Computed values

| Compound | Space group | Functional | Result |
|---|---|---|---|
| CaIr₃Si₂ (101) | Imma, No. 74 | r²SCAN | electron work function 4.68 eV |
| Zr₃SiO₈ | I4̄2m, No. 121 | AFQMC on cohesion (with the RPA's size correction) | cohesive energy from auxiliary-field quantum Monte Carlo 7.337 eV atom⁻¹; correlation fraction of the cohesive energy (E_coh^corr/E_coh) 31 % |
| Sc₂In₄O₉ | P3̄c1, No. 165 | HSE | computed electronic band gap 4.01 eV |
| Na₄Mg(SCN)₆ | P3̄1c, No. 163 | diffusion Monte Carlo on cohesion (with LDA's fixed nodes) | E_coh (DMC) 4.61 eV atom⁻¹ |
| C₅H₁₁PN₂F₄ | P1̄, No. 2 | diffusion Monte Carlo on cohesion (with LDA's fixed nodes) | E_coh (DMC) 4.20 eV atom⁻¹ |
| Bi₂CoMnO₆ | C2/c, No. 15 | r2SCAN+U | cell volume per atom 11.9 A^3/atom |
| CsCu₄S₃ (001) | P4/mmm, No. 123 | r²SCAN | electron work function 1.17 eV |
| Y2TeS2 | Immm | r2SCAN+rVV10 | shear modulus 25 GPa; elastic modulus 65 GPa |